Simulation summary

When TiI4 adsorbed on Al-terminated γ-TiAl(110) precovered with 6.6 C2H5 per nm² (1.37 nm² cell) is calculated with r²SCAN+rVV10//rev-vdW-DF2 (remark: the same calculation in rev-vdW-DF2 missed its lab check on clean surfaces; the surface itself rearranges; the energy of spin polarization is rev-vdW-DF2's; the program warned about an electronic state; may include a further rebuilding of the surface; the slab's lower magnetic state isn't used), the binding energy to the surface (negative if bound) is -0.70 eV.
We ran r²SCAN+rVV10//rev-vdW-DF2 on RhCl3/RhSi(011) (MnP-type, b < a < c setting, Si-terminated) with 7.6 Cl/nm² preadsorbed (1.58 nm² cell) (remark: the same calculation in rev-vdW-DF2 missed its lab check on clean surfaces; the layer rearranges into a higher form than its reference, and a lower one may exist; an adsorbed state may be short-lived) and found that its binding energy to the surface (negative if bound) is -2.75 eV.
We ran r²SCAN+rVV10//rev-vdW-DF2 on atomic I adsorbed on Ru/Si-terminated CsCl-type RuSi(110) precovered with 5.1 I per nm² (0.97 nm² cell) (remark: the same calculation in rev-vdW-DF2 missed its lab check on clean surfaces) and found that its binding energy to the surface (negative if bound) is -1.94 eV and its adsorption energy difference from the bare surface (positive if weaker) is 0.85 eV.
We ran rev-vdW-DF2 on Ru(C6H6)(chd) adsorbed on Ru(0001) precovered with 7.5 CO per nm² (1.59 nm² cell, chd: 1,3-cyclohexadiene) (remark: this method missed its lab check on clean surfaces) and found that its binding energy to the surface (negative if bound) is -2.04 eV and its adsorption energy difference from the bare surface (positive if weaker) is -0.28 eV.
We ran rev-vdW-DF2 on HCOOH adsorbed on Ir(111) precovered with 2.9 PF3 per nm² (1.03 nm² cell) (remark: this method missed its lab check on clean surfaces) and found that its binding energy to the surface (negative if bound) is -0.76 eV and its adsorption energy difference from the bare surface (positive if weaker) is -0.02 eV.
When SiMe3Cl adsorbed on bare tetragonal SrTiO3(001), SrO-ended (coverage 0.83 per nm², intact) is calculated with ωB97M-V//r²SCAN+rVV10 (remark: not checked against measurements; the real surface's reconstruction is left out; at best metastable, as a reacted form is lower in r2SCAN+rVV10), the ΔE_ads (negative means binding) is -0.65 eV.
We ran r²SCAN+rVV10 on Hf(NMe2)4 adsorbed on bare zinc-blende ZnS(110) (coverage 0.82 per nm², intact) (remark: this method missed its lab check) and found that its ΔE_ads (negative means binding) is -2.02 eV.
We ran RPBE-D3//r²SCAN+rVV10 on RuO4 adsorbate on an unpassivated Si0.5Ge0.5(100) substrate, p(2×2) buckled-dimer reconstruction (coverage 0.82 per nm², intact) (remark: the same calculation in r2SCAN+rVV10 missed its lab check; not fully relaxed; partly dissociated, with a bond stretched by over 18%; the gap nearly closes, so it's sensitive to the cell and method; one random arrangement of the alloy; at best metastable, as a reacted form is lower in r2SCAN+rVV10) and found that its ΔE_ads (negative means binding) is -4.11 eV.